DFT results

crystal, symmetry, method, elastic constant C33 [GPa], elastic constant C44 [GPa], elastic constant C66 [GPa]
lithium gallate, Pna21, r2SCAN+D4, 165, 53.3, 53.8
stibnite Sb2S3, Pnma, vdW-DF-cx, 60.2, 33.3, 10.5